{"formula": "α-quartz GeO2", "case": "O self-interstitial", "xc": "DD-RSH-CAM", "remark": "further charges may be stable", "transition level above valence band (-1/-2) [eV]": 5.89, "transition level below conduction band (-1/-2) [eV]": 2.04}
{"formula": "corundum (Al2O3)", "case": "Si-for-Al substitution adjacent to an Al vacancy", "xc": "PBE0", "remark": "Si_Al–v_Al(+2) can rearrange into a lower defect; the host may rearrange around Si_Al–v_Al(+2); Si_Al–v_Al can rearrange into a lower defect", "transition level above valence band (+2/+1) [eV]": 0.86}
{"formula": "K5Y2Si4O13F", "sg": "P21/m, No. 11", "case": "Cl-for-O substitution, on the 2e position, fractional coordinates 0.72, 0.25, 0.49", "xc": "DD-RSH-CAM", "transition level above valence band (+1/-1) [eV]": 6.58, "transition level below conduction band (+1/-1) [eV]": 2.05}
{"formula": "GeAt4O12", "sg": "P-1, No. 2", "case": "O vacancy, Wyckoff 2i, at 0.16 0.24 0.88 in direct coordinates", "xc": "r²SCAN with HSE06 band edges", "remark": "further charges may be stable", "transition level above valence band (+2/0) [eV]": 1.27, "transition level below conduction band (+2/0) [eV]": 2.03}
{"formula": "orthorhombic RuTe2", "case": "F-for-Te substitution", "xc": "r²SCAN with HSE06 band edges", "transition level above valence band (+1/0) [eV]": 0.14, "transition level below conduction band (+1/0) [eV]": 0.94, "transition level above valence band (0/-1) [eV]": 0.38, "transition level below conduction band (0/-1) [eV]": 0.69}
{"formula": "CsTmS2", "sg": "R-3m, No. 166", "case": "S self-interstitial", "xc": "DFT-HSE06", "remark": "4f levels left out", "transition level above valence band (+2/0) [eV]": 0.45, "transition level below conduction band (+2/0) [eV]": 2.55, "transition level above valence band (0/-2) [eV]": 2.99, "transition level below conduction band (0/-2) [eV]": 0.01}
{"formula": "HgIn4P4S", "sg": "R3m, No. 160", "case": "F-for-S substitution", "xc": "r²SCAN+rVV10 with HSE06 band edges", "remark": "further charges may be stable", "transition level above valence band (+1/-1) [eV]": 1.14, "transition level below conduction band (+1/-1) [eV]": 0.03}
{"formula": "CaZrGeO5", "sg": "P-1, No. 2", "case": "F-for-O substitution, Wyckoff 2i, at 0.28 0.37 0.6 in direct coordinates", "xc": "DFT-HSE06", "transition level above valence band (+1/-1) [eV]": 3.99, "transition level below conduction band (+1/-1) [eV]": 1.68}
{"formula": "RbBe2P3O10", "sg": "C2/c, No. 15", "case": "Be self-interstitial", "xc": "DFT-HSE06", "transition level above valence band (+2/0) [eV]": 3.77, "transition level below conduction band (+2/0) [eV]": 3.83, "transition level above valence band (-3/-4) [eV]": 7.58, "transition level below conduction band (-3/-4) [eV]": 0.02}
{"formula": "InGaZnO4", "sg": "P2/m, No. 10", "case": "Zn on the Ga site adjacent to a Ga vacancy, ordered alloy phase", "xc": "PBE0", "remark": "Zn_Ga–v_Ga(+1) can rearrange into a lower defect; the host may rearrange around Zn_Ga–v_Ga(+1); the host may rearrange around Zn_Ga–v_Ga(0)", "transition level above valence band (+1/0) [eV]": 0.79}
{"formula": "TlSbP2S6", "sg": "P21, No. 4", "case": "As-for-S substitution, Wyck. 2a, frac. coords. 0.17 0.41 0.52", "xc": "DFT-HSE06", "transition level above valence band (-1/-3) [eV]": 2.37, "transition level below conduction band (-1/-3) [eV]": 0.26}
{"formula": "K4Er3ScO8", "sg": "R-3m, No. 166", "case": "Er vacancy", "xc": "DFT-HSE06", "remark": "4f levels left out", "transition level above valence band (-2/-3) [eV]": 1.58, "transition level below conduction band (-2/-3) [eV]": 3.92}